Computed values

Si-I, substitutional Ta atom (Ta_{Si}), -1 charge state with 2 unpaired e⁻ / GGA-PBEsol (remark: from a small supercell, whose images affect the defect strongly) / d_Ta–Si (4 nearest Si) 2.47 Å / radial force constant k_r between Ta and each of its 4 nearest Si neighbours 10.2 eV/Å²